Simulation summary

r²SCAN+rVV10 run on antimony telluride (Fdd2) finished: sunlight absorbed by an opaque piece = 37 %, daylight through a 10 nm film = 13 %, width of hyperbolic range = 0.00 eV, mean interband ε2 from 800 to 2500 nm = 40
r2SCAN meta-GGA run on Y3RuIr2In2Sn (Amm2) finished: shear modulus = 34.4 GPa, Young's modulus = 94.0 GPa, Poisson ratio = 0.37, density = 9.60 g/cm³, hydrostatic bulk modulus = 117 GPa, universal anisotropy index = 0.81
r²SCAN shifted to the HSE06 gap run on Ba3Y2F12 (P4/mbm) finished: refractive index at 589 nm (across c) = 1.54, refractive index at 589 nm (along c) = 1.55
r²SCAN+rVV10 run on Ba2AlBiSb (Pmmn) finished: mean Bader charge (Ba) = 1.28 e, mean Bader charge (Al) = 0.73 e, mean Bader charge (Bi) = -1.47 e, mean Bader charge (Sb) = -1.83 e
r²SCAN+rVV10 run on C8H14N2O7S2 (P2/c) finished: formation energy = -0.40 eV per atom
r²SCAN shifted to the HSE06 gap run on SrSbF5 (Pbcm) finished: onset of direct absorption at 1 per μm = 6.49 eV, computed onset above band gap = 0.30 eV, onset of direct absorption at 10 per μm = 6.59 eV, direct absorption at 589 nm = 0.00 per μm, efficiency of an ideal solar cell 0.5 μm thick by direct absorption = 0.0 %
r2SCAN meta-GGA run on Zr12CuAl3 (P4/mmm) finished: mean Bader charge (Zr) = 0.44 e, mean Bader charge (Cu) = -1.50 e, mean Bader charge (Al) = -1.27 e
r²SCAN with spin–orbit coupling run on Ca5Bi3H (P63/mcm) finished: valence spin splitting = 0.00 meV, valence spin splitting coefficient α = 0.00 eV Å, conduction spin splitting = 0.00 meV, conduction spin splitting coefficient α = 0.00 eV Å
r2SCAN meta-GGA run on La3Ag4Al2 (C2/m) finished: bulk modulus = 62 GPa
r2SCAN meta-GGA run on Ta6FeGa2 (P-62m) finished: mean interband ε2 from 800 to 2500 nm = 38
r²SCAN+U run on BiCoO(PO4) (P21/c) finished: computed least direct gap slope with log volume = 0.98 eV, log moment slope with log volume = 0.00, hydrostatic bulk modulus = 88.3 GPa
r2SCAN meta-GGA run on YSc2Al (Immm) finished: bulk modulus = 61 GPa
r2SCAN meta-GGA run on SrNi2Ga2 (I4/mmm) finished: colour CIELAB (L*) = 76, colour CIELAB (a*) = 1, colour CIELAB (b*) = 5, colour CIELAB (C*) = 5
r2SCAN meta-GGA run on K3In3RuO8 (R-3m) finished: mean electron effective mass = 8.60 electron masses
r2SCAN meta-GGA run on RaSrInSbO6 (F-43m) finished: mean Bader basin volume (Ra) = 23.6 Å³, mean Bader basin volume (Sr) = 17.5 Å³, mean Bader basin volume (In) = 10.9 Å³, mean Bader basin volume (Sb) = 8.6 Å³, mean Bader basin volume (O) = 13.5 Å³
r²SCAN+U run on CrP4O12 (P21) finished: mean Bader basin volume (Cr) = 6.8 Å³, mean Bader basin volume (P) = 2.9 Å³, mean Bader basin volume (O) = 16.3 Å³